Calculated properties

Q: What does Stillinger-Weber (force field) give for Cd4S3Te [P3m1] (-2.4% (0001) biaxial strain)?
A: The lowest Γ-point phonon frequency excluding acoustic modes (imaginary reported as negative) is 49.28 cm^-1.